First-principles data

Ca2TaWO6 (space group P21/c) by r2SCAN+U → elastic constant C<sub>11</sub> 265 GPa, elastic constant C<sub>12</sub> 164 GPa, elastic constant C<sub>13</sub> 91.9 GPa, elastic constant C<sub>22</sub> 303 GPa, elastic constant C<sub>23</sub> 93.1 GPa, elastic constant C<sub>33</sub> 333 GPa
Y<sub>2</sub>MgInN (space group No. 123) by r²SCAN → elastic constant C<sub>11</sub> 191 GPa, elastic constant C<sub>12</sub> 34.1 GPa, elastic constant C<sub>13</sub> 55.9 GPa, elastic constant C<sub>33</sub> 130 GPa, elastic constant C<sub>44</sub> 83.7 GPa, elastic constant C<sub>66</sub> 67.3 GPa
Nb<sub>5</sub>Mo<sub>5</sub>Si<sub>6</sub> (space group No. 8) by r²SCAN → 4d-projected electron count per Nb site in the occupied bands 4.4, E<sub>F</sub>-referenced center of mass of the occupied Nb 4d partial DOS -2.70 eV, 4d-projected electron count per Mo site in the occupied bands 5.4, E<sub>F</sub>-referenced center of mass of the occupied Mo 4d partial DOS -2.68 eV, 3p-projected electron count per Si site in the occupied bands 2.8, E<sub>F</sub>-referenced center of mass of the occupied Si 3p partial DOS -3.99 eV
Hf<sub>2</sub>MnIr (space group No. 225) by r²SCAN → ħω_p 2.69 eV, v<sub>F</sub>,rms 5.56 ×10⁵ m/s, bulk resistivity × electron mean free path 40.5 ×10⁻¹⁶ Ω m²
Mg<sub>2</sub>Co<sub>2</sub>Ga (space group No. 127) by r²SCAN → shear modulus of elasticity 47.9 GPa, Young's modulus (Y) 123 GPa, Poisson's ratio σ 0.28, D<sub>calc</sub> 5.19 g/cm3, bulk modulus (K) 92.0 GPa, universal anisotropy factor A<sub>U</sub> 0.67
Ta<sub>6</sub>NbPd (space group No. 65) by r²SCAN → mean atomic volume 17.5 Å^3/atom
LuAgSn (space group P-62m) by r²SCAN → ħω_p 1.85 eV, v<sub>F</sub>,rms 4.83 ×10⁵ m/s, bulk resistivity × electron mean free path 71.4 ×10⁻¹⁶ Ω m², ħω_p,min 1.53 eV, maximum Drude plasma frequency 2.36 eV, electrical resistivity times electron mean free path (ρ·λ) for transport along the best axis 46.5 ×10⁻¹⁶ Ω m²
Au<sub>10</sub>Ga<sub>2</sub>Bi (space group No. 2) by r²SCAN → shortest Au–Ga distance 2.52 Å, shortest Au–Au distance 2.77 Å, shortest Au–Bi distance 3.04 Å
K<sub>2</sub>SrMnCl<sub>6</sub> (space group No. 14) by r2SCAN+U+rVV10 → calculated direct band gap 4.96 eV
CsAsCl6 (space group C2/c) by r2SCAN+rVV10 → E_above_hull 0.0 meV per atom, E<sub>coh</sub> 2.62 eV atom⁻¹, D<sub>calc</sub> 3.19 g/cm3
Ti<sub>4</sub>NbAl (space group No. 63) by r²SCAN → E<sub>form</sub> -0.13 eV atom⁻¹
C<sub>13</sub>H<sub>16</sub>O (space group No. 9) by r2SCAN+rVV10 → bulk modulus B<sub>0</sub> 13 GPa
Ca2AgPuO6 (space group C2/m) by r²SCAN → m<sub>h</sub>* along c 2.6 m_0, hole effective mass along the b axis 3.1 m_0
Sr<sub>2</sub>NiCu<sub>6</sub>Zn (space group No. 12) by r²SCAN → absorption cross section per unit volume of a small sphere in water from 400 to 700 nm 23 μm²/μm³, absorption cross section per unit volume of a small sphere in water from 700 to 1350 nm 5.6 μm²/μm³
CeZnGeO (space group P4/nmm) by HSE06 → calculated band-gap energy 0.00 eV
TaCoB (space group P21/m) by r²SCAN → maximum spin moment within an atomic sphere 1.03 μB
CaTe<sub>2</sub>F<sub>10</sub> (space group No. 15) by r2SCAN+rVV10 → hole mass along an axis tilted 26° from [101] 3.6 m_0, hole effective mass along the b axis 5.3 m_0, hole mass along an axis tilted 5° from [10−1] 9.6 m_0
SrLaPd<sub>2</sub>In<sub>4</sub> (space group No. 38) by r²SCAN → elastic constant C<sub>44</sub> 16.5 GPa, elastic constant C<sub>55</sub> 27.8 GPa, elastic constant C<sub>66</sub> 54.2 GPa
K<sub>3</sub>MnO<sub>3</sub>Se (space group No. 161) by HSE06 → calculated direct band gap 2.97 eV
ScRh2Si (space group Cmcm) by r²SCAN → principal EFG component V<sub>zz</sub> at the Si site 3.01 ×10²¹ V/m², Si-site field-gradient asymmetry parameter 0.41
Ho<sub>4</sub>Si<sub>2</sub>O<sub>7</sub>S<sub>3</sub> (space group No. 141) by r²SCAN → electron effective mass m<sub>n</sub>* (density of states) 1.5 m_0, effective density of states at the conduction band edge at 300 K 4.6e+19 per cm³, energy separation to the next conduction band 0.21 eV, hole effective mass m<sub>h</sub>* 2.3 m_0, m*<sub>DOS</sub>,h 1.7 m_0, effective density of states in the valence band at 300 K 5.7e+19 per cm³
YScCS (space group No. 186) by r²SCAN → electron effective mass m<sub>n</sub>* (density of states) 1.0 m_0, effective density of states at the conduction band edge at 300 K 2.5e+19 per cm³, energy separation to the next conduction band 0.46 eV, hole effective mass m<sub>h</sub>* 0.46 m_0, m*<sub>DOS</sub>,h 0.70 m_0, effective density of states in the valence band at 300 K 1.5e+19 per cm³
KH<sub>4</sub>C<sub>2</sub>PO<sub>6</sub> (space group No. 4) by r²SCAN → shortest H–O distance 1.03 Å, shortest H–C distance 1.09 Å, shortest C–O distance 1.23 Å, shortest P–O distance 1.50 Å, shortest K–O distance 2.70 Å
CaMg<sub>2</sub>Au<sub>4</sub>Zn (space group No. 166) by r²SCAN → average Bader volume per Ca atom 13.8 Å³, average Bader volume per Mg atom 6.1 Å³, average Bader volume per Au atom 28.9 Å³, average Bader volume per Zn atom 12.2 Å³
NiAu<sub>2</sub>Zn (space group No. 99) by r²SCAN → reflectance at 450 nm 54 %, reflectance at 550 nm 59 %, reflectance at 633 nm 62 %, reflectance at 650 nm 62 %
PbSnAt4 (space group P2/m) by r2SCAN shifted to the HSE06 gap+SOC → long-wavelength limit of the optical refractive index n<sub>∞</sub> 3.23, optical permittivity ε<sub>opt</sub> 10.4, refractive index at 589 nm 3.82, long-wavelength Δn 0.296, 589 nm birefringence 0.206, direct absorption onset at α = 1 μm⁻¹ 0.97 eV
TiMnSb (space group No. 62) by r²SCAN → mean atoms-in-molecules (AIM) charge on Ti 1.15 e, mean atoms-in-molecules (AIM) charge on Mn 0.19 e, mean atoms-in-molecules (AIM) charge on Sb -1.34 e
C9H10EuN3O9 (space group P-1, #2) by r2SCAN+rVV10 → mean atomic volume 10.0 Å^3/atom
SmTbN2 (space group R-3m) by HSE06 (remark: 4f levels left out) → calculated direct band gap 1.01 eV
KPu<sub>4</sub>Cl<sub>12</sub> (space group No. 204) by r2SCAN+rVV10 → net magnetization 1.24 μB/atom
Cd<sub>2</sub>ZnSe<sub>3</sub> (space group No. 44) by r2SCAN+rVV10 → average Bader volume per Cd atom 21.8 Å³, average Bader volume per Zn atom 14.9 Å³, average Bader volume per Se atom 33.0 Å³
SrPtSb (space group No. 187) by r2SCAN+rVV10 → E<sub>form</sub> -1.06 eV atom⁻¹